First-principles data

We ran HSE on Ba1 O9 Si3 Ti1 (space group #188) and found that its calculated minimum direct band gap is 5.06 eV and its calculated E$_g$ (with SOC) is 5.04 eV.
We ran r²SCAN on Mg3Te2I2 (space group P-3m1) and found that its magnetic moment is 0.0 μ_B/atom.
We ran r²SCAN on the (001) surface plane of Ca1 O16 Pb3 W4 (space group #81) and found that its surface energy γ is 0.4 J/m².
We ran r²SCAN on the (101) surface plane of Ba1 Cu1 Ge1 (space group #62) and found that its E$_{vac}$ − E$_F$ is 2.0 eV.
We ran r²SCAN on Ac2 Ga1 O6 Sc1 (space group #14) and found that its ΔH$_f$ is -3.4 eV per atom.
We ran r²SCAN on the (321) surface plane of Ni3 Sb4 Sm3 (space group #220) (treated as non-magnetic) and found that its surface energy γ is 1.1 J/m².
When Cu2 Mo2 O8 Sr1 (space group #2) (treated as non-magnetic) is calculated with r²SCAN+U, the calculated bandgap energy is 1.2 eV.
When N3 Rb1 Zr2 (space group #139) is calculated with HSE, the cell volume per atom is 16 Å³/atom.
We ran HSE06, as a correction to r²SCAN+rVV10 on the (11$\bar{2}$0) surface plane of Fr3 Sb1 Te3 (space group #160) (remark: about 1.4 eV more on a face of like energy) and found that its HSE06 ionisation potential (IP) is 3.07 eV and its depth of the HSE06 conduction band minimum below the vacuum level is 1.19 eV.
When the (100) surface plane of La3 N4 Th1 (space group #221) is calculated with r²SCAN (remark: on the LaThN2 side of (100), with the saddle 0.41 eV below the gas), the kinetic barrier to dissociative adsorption of NH$_3$ gas with the r2SCAN meta-GGA is 0.00 eV.
We ran r²SCAN+rVV10 on the (10$\bar{1}$) surface plane of Ac1 Te3 (space group #11) and found that its surface energy γ is 0.3 J/m².
When the (110) surface plane of In7 Pd6 Rh2 Zn1 (space group #227) is calculated with r²SCAN (remark: on the RhPd3ZnIn3 side of (110), next to Rh), the ΔE‡_diss(H$_2$*, r²SCAN) is 0.03 eV, the transition-state (TS) energy for H$_2$ splitting at the r2SCAN level is -0.42 eV and the adsorption energy ΔE$_{ads}$ of H$_2$ dissociated into neighboring fragments, calculated with r2SCAN is -0.54 eV.
We ran r²SCAN on the (01$\bar{1}$5) surface plane of Ca1 Ge2 In1 Te4 (space group #166) and found that its surface energy γ is 0.2 J/m².
When a neutral vacant zirconium site in Li1 O23 Sc1 Zr11 (space group #1) is calculated with r²SCAN, the vacancy-induced change in total magnetic moment is 0.00 μ_B.
When aluminum trifluoride (space group #2) is calculated with r²SCAN, the mass per unit volume is 3.20 g/cm3 and the cohesive energy of the solid is 5.40 eV per atom. When AlF3 (R-3c) is measured, the cohesive energy is 510 kcal/mol (298 K). When AlF3 (trigonal, R-3c) is measured, the density is 3.1 g/cm³.
We ran r²SCAN+rVV10 on the (113) surface of (CO2)2(SO3) (space group P21) and found that its surface energy γ is 0.1 J/m².